Crystal & Space group & Theory & Volume [Å³/atom] \\
\hline
Mg$_{4}$HfPt$_{5}$ & P4/mmm & DFT-r2SCAN & 16.1 \\